First-principles data

Pt6Fe5Mn (No. 65) by DFT (PBEsol) (remark: not the ground state) → atomic volume 13.5 Å^3/atom